Q: What does HSE06 (partly with r2SCAN force constants) + T-matrix and Boltzmann transport give for the Ga_C defect in 4H-silicon carbide (4H polytype, hexagonal (h) C site, charge +1, 2 unpaired electrons, no free-carrier scattering, 1e20 defects/cm³) (remark: the same calculation in r2SCAN missed its lab check on dopants that give free carriers; the defect's scattering is probably a little low; leaves out scattering by the defect's spin or reorientation; from a small supercell, whose images affect the defect strongly)?
A: The mean phonon-defect scattering rate from the force-constant change alone (2 THz) is 0.78 ns⁻¹, the mean phonon-defect scattering rate from the force-constant change alone (3 THz) is 4.6 ns⁻¹, the mean phonon-defect scattering rate from the force-constant change alone (4 THz) is 19 ns⁻¹, the mean phonon-defect scattering rate from the force-constant change alone (6 THz) is 210 ns⁻¹, the mean phonon-defect scattering rate from the force-constant change alone (8 THz) is 240 ns⁻¹ and the mean phonon-defect scattering rate from the force-constant change alone (12 THz) is 120 ns⁻¹.